Computed values

Crystal  Case  Method  Remark  Vertical ionization energy [eV]  Adiabatic ionization energy [eV]  Adiabatic electron affinity [eV]  Anion vertical detachment energy [eV]
gaseous Mg(vinyl)Cl  name: chloro(vinyl)magnesium  r²SCAN-D4//ωB97X-D3(BJ)  not checked against measurements  9.55  8.76  0.76  1.39